Simulation summary

the reaction CHNC(CH3)NC* + O* → CNC(CH3)NC* + OH* on Ru(10-15); optB88-vdW//rev-vdW-DF2 (remark: the same calculation in rev-vdW-DF2 missed its lab check); activation barrier from the separately adsorbed reactants: 1.58 eV
elementary step H₂* + O* ⟶ OH* + H* on O-precovered Mo(110) at 8.0 O per nm², in-plane cell area 1.12 nm²; rev-vdW-DF2 (remark: this method missed its lab check on clean surfaces' barriers; the layer rearranges into a higher form than its reference, and a lower one may exist); activation barrier from the separately adsorbed reactants: 0.84 eV; reverse activation barrier from the separately adsorbed products: 1.05 eV
the reaction Ir(acac)2* + O* → Ir(acac)* + CH3C(O)2CHC(CH3)O* on Ir(111), acac: acetylacetonate; r²SCAN+rVV10//rev-vdW-DF2 (remark: the same calculation in rev-vdW-DF2 missed its lab check; the saddle is only one stage's, and another may be higher; a lower path, on which other bonds change too, may exist; a much lower path may exist; DFT didn't follow the whole path); activation barrier from the separately adsorbed reactants: 2.66 eV